Calculated properties

an O vacancy near the amorphous SiO2/β-Ga2O3(-201) interface (1.3 Å into the amorphous SiO2 from interface 2, at a site bonded to 2 Si) was studied in TASK (remark: one site in one model; the same calculation in HSE06 missed its lab check), where its (+2/0) charge transition level above the VBM of β-Ga2O3 equals 2.37 eV.

the gas-phase ligand exchange Pt(acac)2 + SiH2Cl2 → PtH(acac) + SiHCl2OC(CH3)(CHC(CH3)(O)) (acac: acetylacetonate) was studied in ωB97X-D3(BJ), where its Si–O internuclear separation for the new bond in the second-listed product equals 1.72 angstrom, its BO_Mayer(Si–O) of the new bond in product 2 equals 1.53 and its net charge on Si in the second product from Hirshfeld population analysis equals 0.37 e.

Within a mean-field microkinetic model on RPBE//rev-vdW-DF2 (worse than guessing on published processes), thermal ALD of Ti5Si3 on Si/Ti-terminated Ti5Si3(0001) from Ti(CH3)2Cp2, then Si3H8 (doses: 10 Pa for 2 s then 100 Pa for 10 s, with 5 s purges) (remark: this model missed its lab check; the model has no sink for the precursor's carbon, so any that stays limits growth; no growth of Ti5Si3; that may be false, as this functional puts deposition too far uphill) is found to have a net growth per cycle (GPC) of Si at 400 °C of 0.00 atoms/nm² and a net growth per cycle (GPC) of Ti at 400 °C of 0.00 atoms/nm².

Within DFT (r2SCAN), a tantalum substitutional on hafnium (Ta(Hf)) in HfO4Zr in Pc (net spin 0 μB at charge -3 and 1 μB at charge -4) (remark: one charge would lose its carrier to a band; such values missed their lab check) is found to have a relaxation energy in charge state -3, from the equilibrium geometry of charge state -4 of 1.10 eV, a dimensionless Huang–Rhys coupling constant S for the defect relaxing in charge state -3 from its charge -4 geometry of 52, an effective phonon energy ħΩ in charge state -3, along the -3/-4 configuration coordinate of 17 meV and an effective phonon energy ħΩ in charge state -4, along the -3/-4 configuration coordinate of 12 meV.

The band of the torsion of OH bonded to Si (mixed with the skeletal bend at C bonded to three C and Ru; one mode per cell) at the reacting site after the step O-H* + Ru(EtCp)(dmpd) → O-Ru(dmpd)* + EtCpH (dmpd = 2,4-dimethylpentadienyl) on hydroxylated (101) face of α-cristobalite SiO2 with 4.9 OH nm⁻² present as single silanols (1.6 nm² cell) was studied in rev-vdW-DF2 (remark: not checked against measurements; the product may have lower forms; less sure, as it couples to atoms that were held), where its surface-normal component of the infrared intensity per cell equals 8.4 km/mol.

Within PBEsol on HSE06 geometries, a scandium substitutional on lanthanum (Sc(La)) in hexagonal La2O3 in P-3m1 (charge -1, spin 1/2, about Cs symmetry) (remark: the cell is far too small for this state) is found to have a total lanthanum spin population of 0.55 electrons, a total oxygen spin population of 0.43 electrons and a total scandium spin population of 0.01 electrons.

Within LAK on r²SCAN geometries, an O atom (bonded to 1 In and 2 Ga at 1.86 to 2.19 Å) in amorphous indium gallium oxide with an atomic In:Ga ratio of 1:2 (defect-free, quenched sample 5) (remark: such values missed their lab check; a learned potential made the glass) is found to have a NQCC C_Q for ¹⁷O of 5.76 MHz.

Within ωB97M-V/SMD//B3LYP-D4, aqueous-phase rupture of the Si–O linkage by H3PO4 in gallium silicate modeled as the cluster SiF3-OGa(OH)2(H2O) (3 further explicit waters, etchant at 1 mol/L, associative path) (remark: this method missed its lab check; in ωB97M-V/SMD it lies below a neighboring minimum, so is no barrier from that side; includes the metal's uptake of water; the metal may hold too few waters; forms with a further bridge, which can be much lower, were left out) is found to have a Gibbs energy ΔG of the 2-fold H-transfer transition state TS4 referenced to the separate reactants at 25 °C of -19.1 kJ/mol.

Within optB88-vdW//rev-vdW-DF2, (CH3)2NNH2 on Rh(111) with 1.3 hfac nm⁻² preadsorbed (1.57 nm² cell, hfac: hexafluoroacetylacetonate) (remark: the same calculation in rev-vdW-DF2 missed its lab check on clean surfaces; the clean surface's cell may differ in width) is found to have a change in adsorption energy relative to the clean surface (positive = weaker binding) of -0.57 eV.

the reaction CHCHCO* → C2H2* + CO* on Ir(100) was studied in RPBE//rev-vdW-DF2 (remark: not checked against measurements), where its reaction energy relative to isolated adsorbed species, without coadsorbate interactions equals -1.63 eV.

perovskite SrHfO3 with 1 Hf replaced by In and 1 O by F in a supercell of 8 formula units (lowest arrangement found, stress-free, space group P1) was studied in r²SCAN+rVV10 (remark: not checked against measurements), where its proportion of the valence band edge derived from oxygen states equals 0.86, its proportion of the valence band edge derived from indium states equals 0.09, its Hf-projected weight of the conduction band edge equals 0.85, its Sr-projected weight of the conduction band edge equals 0.09 and its O-projected weight of the conduction band edge equals 0.06.

diffusion of subsurface F toward the Cu(100) surface (the most weakly bound atom of an adsorbed layer of 10.2 F atoms/nm² (6 per cell), with the others left on the surface, from its most stable site 2.15 to 4.3 Å deep to that on the surface) was studied in RPBE on rescaled rev-vdW-DF2 geometries (remark: not checked against measurements; a host atom moved far off its site; metastable, as a structure with a displaced host atom lies lower; a lower route may have been missed; the saddle leads to a state with another adatom moved; not the effective barrier, as the route passes a lower minimum that would trap the atom), where its energy of the saddle point relative to the starting site, without zero-point energy equals 0.04 eV.

the scission of the Si-N bond of Si(NHSiH3)(NH2)2-NHSiH3 (a Si3N4 model cluster) by H2F3⁻ in aqueous solution (3 further explicit waters, etchant at 1 mol/L, associative path) was studied in LC-ωPBE-D3(BJ)/SMD//B3LYP-D4 (remark: this method missed its lab check; probably overstates the barrier, as another protonated group would leave first; ωB97M-V's Si-N barriers are far below those from measured etch rates), where its activation free energy at 25 °C (largest rise from the reactants or any earlier minimum) equals 42.3 kJ/mol and its log10 k (Eyring, per bond, k in s⁻¹, 25 °C, 1 M etchant) equals 5.4.

Within rev-vdW-DF2, NH adsorbate on Al/Cu-terminated η2-CuAl(001) slab (axes b < c < a) is found to have a shortest N-Al distance (adsorbate N, surface Al) of 1.87 angstrom and an adsorbate N–H bond length of 1.03 angstrom.

Within ωB97M-V//ωB97X-D3(BJ), the gas-phase dissociation Sc(allyl)3⁻ → Sc(allyl)2 + allyl⁻ (remark: not checked against measurements) is found to have a ΔE of dissociation at 0 K of 2.89 eV.

a complex of one arsenic vacancy and 2 fluorine atoms near the interface of Al2O3 on the cation-terminated In0.5Ga0.5As(001) surface (2.0 Å into the In0.5Ga0.5As from interface 1, the upper cation-terminated (001) face of In0.5Ga0.5As against Al2O3) was studied in hybrid DFT (HSE06) (remark: one site in one model; includes a wider rearrangement of the stack; not checked against measurements), where its defect passivation energy with a reservoir of F2 molecules and a mid-gap Fermi level in In0.5Ga0.5As (negative for an exothermic reaction) equals -7.47 eV and its passivation reaction energy (negative if exothermic) from 2 HF, releasing H2 (Fermi level at mid-gap of In0.5Ga0.5As) equals -1.66 eV.

the elementary step Si3H8(ads) → SiH3SiH2SiH2(ads) + H(ads) on CsCl-structured RuSi(110) terminated by both Ru and Si, at PF3 precoverage of 3.1 nm⁻² (0.97 nm² cell) was studied in harmonic transition-state theory on optB88-vdW//rev-vdW-DF2 (remark: the same calculation in rev-vdW-DF2 missed its lab check on clean surfaces' barriers), where its log10 of the probability of reaction per impinging gas molecule at 300 °C, provided the layer does not block it equals 0.0.

Within DFT (r2SCAN), the hafnium–vacancy complex (Hf(Si)–V(N)) in beta-N4Si3 (charge +3, on the N site with 3 Si at 1.73 Å, atom: Hf with 6 N at 1.98 to 2.94 Å, part of the defect) (remark: the vacancy's electrons may be shared out unevenly) is found to have a ground-state partial charge on hafnium from Bader analysis of 2.31 e.

An O atom (neighbours In at 2.05 Å (which has 6 O), In at 2.14 Å (6 O), In at 2.24 Å (7 O), In at 2.57 Å (6 O)) in amorphous In2O3 (defect-free, quenched sample 6, 1 eV broadening, energy scale calibrated to ZnO's measured peak) was studied in r²SCAN with a full core hole (remark: not checked against measurements; a learned potential made the glass), where its cross section at the 1st of 2 maxima in the O K-edge NEXAFS spectrum equals 1.11 Mb and its X-ray absorption cross-section σ at the 2nd of 2 O K-edge peaks equals 0.82 Mb.

Within r²SCAN+rVV10//rev-vdW-DF2, the reaction Ru(CH2CHCHCH2)(PhEt)* → Ru(PhEt)* + CH2CHCHCH2* on Ru(10-15) precovered with 11.8 H per nm² (1.69 nm² cell, PhEt: ethylbenzene) (remark: the same calculation in rev-vdW-DF2 missed its lab check on clean surfaces' barriers; an adsorbate's ring lies on the surface, and has nearly left its metal) is found to have an Ea from the adsorbed reactant of 0.45 eV.

Within harmonic transition-state theory on r²SCAN+rVV10//rev-vdW-DF2, the reaction Al(N(CH3)2)(dmap)* → Al(dmap)* + N(CH3)2* on Al-terminated Ni2Al3(10-11) (dmap: 1-dimethylamino-2-propoxide) (remark: the same calculation in rev-vdW-DF2 missed its lab check on barriers) is found to have a base-10 logarithm of the forward reaction rate constant in s⁻¹ at 200 °C of 0.9, a base-10 logarithm of the forward reaction rate constant in s⁻¹ at 300 °C of 3.1, a base-10 logarithm of the forward reaction rate constant in s⁻¹ at 400 °C of 4.7 and a log10 kb (s⁻¹ per site, unit coverages) at 300 °C of 3.4.

2H-MoTe2 (P63/mmc) containing 1.6×10²¹ cm⁻³ substitutional Sb_Te defects (6.25% of Te sites) (bulk layered crystal, periodic array of neutral dopants, at the undoped r2SCAN+rVV10 lattice, no spin-orbit coupling) was studied in r²SCAN on r²SCAN+rVV10 geometries (remark: not checked against measurements; its carriers are neither clearly free nor bound), where its energy of the K conduction-band valley above the conduction-band minimum (undoped host) equals 0.139 eV, its change on doping of the K conduction-band valley energy relative to EC equals 0.016 eV and its undoped-host depth of the valence-band extremum at K below the valence-band edge equals 0.071 eV.

Within r²SCAN on HSE06 geometries, Pt on Al's site in wurtzite AlN in P63mc (charge -1, spin 1, about Cs symmetry, nucleus: Pt with 4 N at 2.11 to 2.17 Å, part of the defect and with the most spin) (remark: transition-metal guests' couplings missed their lab check; much of the isotropic part may be the PAW potential's error; the orbital term is left out, and may be large; in a test radical the isotropic part was over 25% off the all-electron value) is found to have an isotropic ¹⁹⁵Pt hyperfine coupling constant A_iso of -361 MHz.

The etch step COF2(g) → COF (on 1 P) + F (on 1 In) (COF2 breaking its C-F bond) on bare InP(110) (1.47 nm² cell) was studied in RPBE//r²SCAN+rVV10 (remark: not checked against measurements), where its E(product) − E(separated reactants) equals -0.49 eV.